DFT results

We ran r2SCAN on a neutral S-on-Sb antisite defect (S_Sb) in ullmannite nickel antimonide sulfide (24-atom simulation cell) and found that its density of states within about 0.4 eV of the Fermi level is 0.492 states/eV per atom.
We ran MS2 on Zn substituting for Pt (site 2 of 2) in TaPt3 in Pmmn (16.7% Zn) and found that its density of states within about 0.4 eV of the Fermi level is 0.445 states/eV per atom.
We ran PBE on an atomically thin sheet of NiZnTa4Se10 and found that its density of states within about 0.4 eV of the Fermi level is 0.422 states/eV per atom and its energy of mixing from Ta2NiSe5 and Ta2ZnSe5 as such sheets is 13.27 meV/atom.
When Nb3HfC4 in R-3m is calculated with r2SCAN, the density of states within about 0.4 eV of the Fermi level is 0.315 states/eV per atom.
When Th4AsP3 in Im-3m is calculated with AM05, the density of states within about 0.4 eV of the Fermi level is 0.691 states/eV per atom.
We ran PBEsol+D3 on a neutral C monovacancy (V_C) (site 2 of 3) in Si5C3 in Pm (32-atom simulation cell) and found that its density of states within about 0.4 eV of the Fermi level is 0.144 states/eV per atom.
We ran LDA on a neutral N monovacancy (V_N) (site 1 of 4) in Ti2ZrN3 in P2/m (24-atom simulation cell) and found that its density of states within about 0.4 eV of the Fermi level is 0.411 states/eV per atom.
When Cr substituting for Mo in W3Mo in R-3m (under +1% of biaxial strain in the (0001) plane ({111} on the underlying cubic axes), 20% Cr) is calculated with PW91, the density of states within about 0.4 eV of the Fermi level is 0.563 states/eV per atom.
We ran PBEsol on O replacing C (O_C) (next to 2 Hf and 4 Zr) in Zr4HfC2N3 in Cm (1 out of 6) and found that its density of states within about 0.4 eV of the Fermi level is 0.265 states/eV per atom.
When neutral O in an interstitial position (O_i) in Ni (nickel) (27-atom simulation cell) is calculated with PBE, the density of states within about 0.4 eV of the Fermi level is 1.530 states/eV per atom, the spin polarisation near the Fermi level is -65.73 %, the net spin moment of the cell is 17.3 μB and the largest spin moment on one atom is 0.661 μB.
When AlCu in P-6m2 is calculated with PBE (remark: doubtful), the density of states within about 0.4 eV of the Fermi level is 0.239 states/eV per atom.
We ran PBEsol on S replacing N (S_N) in TaN (tantalum(III) nitride) in P63/mmc (S doping level: 25%) and found that its density of states within about 0.4 eV of the Fermi level is 0.334 states/eV per atom.
We ran LDA on a neutral N vacancy (5-fold site) in Ta4N5 in I4/m (36-atom cell) and found that its density of states within about 0.4 eV of the Fermi level is 0.240 states/eV per atom.
We ran PBE on Zr3CN2 in P-3m1 and found that its density of states within about 0.4 eV of the Fermi level is 0.291 states/eV per atom.
We ran rSCAN on B substituting for C (site 2 of 6) in NbSi2C3 in P3m1 (16.7% B) and found that its density of states within about 0.4 eV of the Fermi level is 0.224 states/eV per atom.
We ran PBEsol on TiZrMoHfO8 in P2 and found that its density of states within about 0.4 eV of the Fermi level is 0.321 states/eV per atom, its spin polarisation near the Fermi level is 79.82 %, its largest spin moment on one atom is 1.421 μB and its energy of mixing from Hf2ZrTiO8 and Mo2ZrTiO8 in the C222 structure is 27.80 meV/atom.